CaCoRuC2 (I-4m2, #119) was studied in r²SCAN, where its DOS at the Fermi level equals 0.36 per eV per atom. Mg4Ag2Zn (R-3m) was studied in r²SCAN, where its DOS at the Fermi level equals 0.29 per eV per atom. Within r²SCAN, Rh3S8 (P21/c, #14) is found to have a DOS at the Fermi level of 0.36 per eV per atom. Within r²SCAN, Ti2Pd3Au3 (R32, #155) is found to have a DOS at the Fermi level of 0.41 per eV per atom. Within r²SCAN, MgMn4Pd15 (P4/mmm, #123) is found to have a DOS at the Fermi level of 0.83 per eV per atom. Within r²SCAN, Mg2CuZn2 (Pmmn, #59) is found to have a DOS at the Fermi level of 0.27 per eV per atom. Within r²SCAN, Sc2ZrIr (Cmcm, #63) is found to have a DOS at the Fermi level of 0.89 per eV per atom. Within r²SCAN, Sr2CaGa2 (R-3m) is found to have a DOS at the Fermi level of 0.49 per eV per atom. MgCoGa (Imma, #74) was studied in r²SCAN, where its DOS at the Fermi level equals 0.38 per eV per atom. Y3RuAl3Si2 (P-62m, #189) was studied in r²SCAN, where its DOS at the Fermi level equals 0.31 per eV per atom. CaFeAl11 (C2/m, #12) was studied in r²SCAN, where its DOS at the Fermi level equals 0.41 per eV per atom. Sc3WFe8 (R3m) was studied in r²SCAN, where its DOS at the Fermi level equals 0.55 per eV per atom. Within r²SCAN, LaMn2Si3 (Cmcm, #63) is found to have a DOS at the Fermi level of 0.33 per eV per atom. Y2NiPt3In2 (P3m1, #156) was studied in r²SCAN, where its DOS at the Fermi level equals 0.60 per eV per atom. Within r²SCAN, ScHf2P (Cmcm, #63) is found to have a DOS at the Fermi level of 0.50 per eV per atom. Within r²SCAN, Mg3Pt2Ga (Ibam, #72) is found to have a DOS at the Fermi level of 0.40 per eV per atom. Ba2Co4O7Cl (P-1, #2) was studied in r2SCAN+U, where its DOS at the Fermi level equals 0.30 per eV per atom. Within r²SCAN, Ti3Nb3Sb2 (Pmm2, #25) is found to have a DOS at the Fermi level of 1.16 per eV per atom. Within r²SCAN, MgZrRuIr (F-43m, #216) is found to have a DOS at the Fermi level of 0.60 per eV per atom. Sc6Rh5 (Immm, #71) was studied in r²SCAN, where its DOS at the Fermi level equals 0.48 per eV per atom. Within r²SCAN, Sc4GePTe2 (P2/m) is found to have a DOS at the Fermi level of 0.33 per eV per atom. Cr3RhP4 (Pm, #6) was studied in r²SCAN, where its DOS at the Fermi level equals 0.48 per eV per atom. FeNbTe2 (P21/c, #14) was studied in r2SCAN+rVV10, where its DOS at the Fermi level equals 0.27 per eV per atom. Within r²SCAN, Cu8ZnAl2 (P-1, #2) is found to have a DOS at the Fermi level of 0.28 per eV per atom. Within r²SCAN, Cu2PS4 (I-42m, #121) is found to have a DOS at the Fermi level of 0.69 per eV per atom. Within r²SCAN, LaCeY2N4 (P2/m, #10) is found to have a DOS at the Fermi level of 0.40 per eV per atom. Within r2SCAN+rVV10, AgTa4S8 (Pm, #6) is found to have a DOS at the Fermi level of 0.37 per eV per atom. Ni2InS3 (Pc) was studied in r²SCAN, where its DOS at the Fermi level equals 0.19 per eV per atom. Within r²SCAN, BaPt2GaSn (P4/nmm, #129) is found to have a DOS at the Fermi level of 0.65 per eV per atom. Within r²SCAN, Y5Ag (C2/m, #12) is found to have a DOS at the Fermi level of 0.94 per eV per atom. PbCrO3 (Pm-3m, #221) was studied in r2SCAN+U, where its DOS at the Fermi level equals 0.51 per eV per atom. SrNi4P2 (Cmmm, #65) was studied in r²SCAN, where its DOS at the Fermi level equals 0.80 per eV per atom.